First-principles data

| Crystal | Symmetry | System | Functional | Result |
|---|---|---|---|---|
| Pb2CdO2Cl2 | C2/m, #12 | - | rev-vdW-DF2 | calculated band gap 2.4 eV |
| Sr2PdH6 | Fmmm, #69 | - | r²SCAN | volume 13 Å³/atom |
| Sr4Bi2O | I4mm, #107 | - | r2SCAN+rVV10 | density 5.96 g/cm³; energy above competing phases -72 meV/atom; cohesive energy 3.98 eV/atom |
| Li3V2(PO4)3 | R-3, #148 | - | r2SCAN+U | density 2.99 g/cm³; energy above competing phases 6 meV/atom |
| NaAl2B4 | Immm | - | GGA-PBEsol | volume 10 Å³/atom |
| TaI2Br2 | Immm, #71 | - | optB86b-vdW | volume 32 Å³/atom |
| Li2CoO2F | R3m, #160 | no spin | r2SCAN+U | density 4.18 g/cm³ |
| Sr(N3)Cl | P21/m | - | r2SCAN+rVV10 | calculated band gap 4.7 eV |